First-principles data

At the r²SCAN+rVV10 level, adsorption structure of N2 on dehydrated a-SiO2 bearing 1.4 free OH nm⁻² and strained, surface-exposed silicon atoms (molecularly adsorbed at 0.69 per nm²) (remark: this method missed its lab check; one small patch, and a learned potential made the glass; the surface is metastable, as it has a lower form) shows an adsorption energy (negative if bound) of -0.20 eV.
According to RPBE-D3//r²SCAN+rVV10, B2H6 on clean amorphous InGaZnO4 (molecularly adsorbed at 0.86 per nm²) (remark: not checked against measurements; one small patch, and a learned potential made the glass; at best metastable, as a reacted form is lower in r2SCAN+rVV10) has an adsorption energy (negative if bound) of -0.63 eV.
At the r²SCAN+rVV10 level, HNMe2 adsorbed on bare MgO(100) (molecularly adsorbed at 0.71 per nm²) shows an adsorption energy (negative if bound) of -0.85 eV.
According to HSE06-D3//r²SCAN+rVV10, Ta(NMe2)5 adsorbed on bare AlN(10-10) (molecularly adsorbed at 0.59 per nm²) (remark: not checked against measurements; partly dissociated, with a bond stretched by over 18%; at best metastable, as a reacted form is lower in r2SCAN+rVV10) has an adsorption energy (negative if bound) of -3.72 eV.
According to r²SCAN+rVV10//rev-vdW-DF2, a SiHCl3 surface species on tetragonal MoSi2(110) with Mo and Si in the outermost layer (remark: the same calculation in rev-vdW-DF2 missed its lab check) has an adsorption energy E_ads (negative = bound) of -1.82 eV and an energy of formation from HCl(g), SiH4(g) and H2(g) of -4.36 eV.
At the vdW-DF2 level, MeNH2 adsorbed on bare Rh(111) (molecularly adsorbed at 1.01 per nm²) (remark: the same calculation in r2SCAN+rVV10 missed its lab check) shows an adsorption energy (negative if bound) of -1.03 eV.
According to RPBE//rev-vdW-DF2, Ir(EtCp)(cod) adsorbed on Al/Ir-terminated IrAl(110) (cod: 1,5-cyclooctadiene) (remark: the same calculation in rev-vdW-DF2 missed its lab check) has an adsorption energy E_ads (negative = bound) of 0.47 eV and an E_f [reference phases: Ir(s), CH4(g), H2(g)] of 18.16 eV.
According to ωB97M-V//r²SCAN+rVV10, the TiF4/anatase TiO2(101) adsorption system with a bare substrate (molecularly adsorbed at 0.86 per nm²) (remark: not checked against measurements) has an adsorption energy (negative if bound) of -1.47 eV.
At the r²SCAN+rVV10//rev-vdW-DF2 level, Al(CH3)BrCl(ads) on Al3Sc(111) with Al/Sc termination (remark: the same calculation in rev-vdW-DF2 missed its lab check; some starts fell apart, so it may be short-lived) shows an adsorption energy E_ads (negative = bound) of -1.92 eV and an E_f [Al(s)/HBr(g)/CH4(g)/HCl(g)/H2(g) references] of -3.47 eV.
At the optB88-vdW//rev-vdW-DF2 level, CH3CH2CH3 adsorbed on Si-terminated ZrSi2(021) (axes c < a < b) (remark: the same calculation in rev-vdW-DF2 missed its lab check) shows an adsorption energy E_ads (negative = bound) of -0.37 eV and a ΔEf [CH4(g)/H2(g) reference] of 0.97 eV.
According to rev-vdW-DF2//r²SCAN+rVV10, C2H6 adsorbed on OH-terminated amorphous Al2O3 (7.2 OH nm⁻²) (molecularly adsorbed at 0.90 per nm²) (remark: not checked against measurements; one small patch, and a learned potential made the glass; the surface is metastable, as it has a lower form) has an adsorption energy (negative if bound) of -0.28 eV.
At the r²SCAN+rVV10 level, EtSH adsorbed on β-Si3N4(0001) with 6.0 OH and 6.0 NH per nm² (molecularly adsorbed at 0.67 per nm²) (remark: not checked against measurements; the surface is metastable, as it has a lower form) shows an adsorption energy (negative if bound) of -0.54 eV.
According to RPBE-D3//r²SCAN+rVV10, AlMe3 adsorbed on 4H-SiC(000-1), with one H on each top C atom (molecularly adsorbed at 1.02 per nm²) (remark: not checked against measurements; counts from the monomer, though the vapour can be largely dimers) has an adsorption energy (negative if bound) of -0.52 eV.
According to rev-vdW-DF2, HN(CH3)2_ads on iridium (111) (remark: this method missed its lab check) has an adsorption energy E_ads (negative = bound) of -1.56 eV and an energy of formation from CH4(g), NH3(g) and H2(g) of 0.33 eV.
According to vdW-DF2, (2,4-dimethylpentadienyl)(ethylcyclopentadienyl)ruthenium adsorbed on Mo(110), with half a layer of O in threefold hollows (2×1) (molecularly adsorbed at 0.89 per nm²) (remark: not checked against measurements) has an adsorption energy (negative if bound) of -0.98 eV.
At the r²SCAN+rVV10//rev-vdW-DF2 level, AlCl3 adsorbed on Al-terminated θ-CuAl2(001) precovered with 15.7 Al per nm² (A = 1.46 nm²) (remark: the same calculation in rev-vdW-DF2 missed its lab check on clean surfaces) shows an adsorption energy E_ads (negative = bound) of -1.81 eV and a change in adsorbate binding energy from the clean surface (positive = weakened, negative = strengthened) of -0.01 eV.
According to vdW-DF2, (2,4-dimethylpentadienyl)(ethylcyclopentadienyl)ruthenium adsorbed on bare RuO2(110) (coverage 0.85 per nm², intact) (remark: the same calculation in r2SCAN+rVV10 missed its lab check) has an adsorption energy (negative if bound) of -1.38 eV.
At the r²SCAN+rVV10 level, NH3 on fluorinated bixbyite In2O3(111) (3.4 bridging F/nm²) (molecularly adsorbed at 0.56 per nm²) (remark: not checked against measurements) shows an adsorption energy (negative if bound) of -1.34 eV.
At the rev-vdW-DF2 level, CH3C(O)NCH2_ads on copper (111) (remark: this method missed its lab check) shows an adsorption energy E_ads (negative = bound) of -1.32 eV and a formation energy referenced to gas-phase CH4, NH3, H2O and H2 of 3.63 eV.
At the rev-vdW-DF2 level, SiMe3(NHSiMe3) adsorbed on Ru(0001), with a quarter layer of O in hcp hollows (2×2) (molecularly adsorbed at 0.99 per nm²) (remark: not checked against measurements) shows an adsorption energy (negative if bound) of -1.11 eV.
At the r²SCAN+rVV10 level, W(CO)6 adsorbed on OH-terminated amorphous HfO2 (6.7 OH nm⁻²) (molecularly adsorbed at 0.84 per nm²) (remark: not checked against measurements; one small patch, and a learned potential made the glass) shows an adsorption energy (negative if bound) of -0.76 eV.
At the optB88-vdW//rev-vdW-DF2 level, HN(CH3)2 adsorbed on Si-terminated MnP-type RhSi(011) (axes b < a < c) (remark: the same calculation in rev-vdW-DF2 missed its lab check) shows an adsorption energy E_ads (negative = bound) of -1.62 eV and an energy of formation from CH4(g), NH3(g) and H2(g) of 0.26 eV.
According to rev-vdW-DF2, N2_ads on cobalt (0001) (remark: this method missed its lab check) has an adsorption energy E_ads (negative = bound) of -0.58 eV and a ΔEf [NH3(g)/H2(g) reference] of 1.11 eV.
At the optB88-vdW//rev-vdW-DF2 level, NbCl5 adsorbed on the (10-12) facet of NbSi2 with Si as the terminating layer (remark: the same calculation in rev-vdW-DF2 missed its lab check) shows an adsorption energy E_ads (negative = bound) of -2.44 eV and an E_f [reference phases: Nb(s), HCl(g), H2(g)] of -6.31 eV.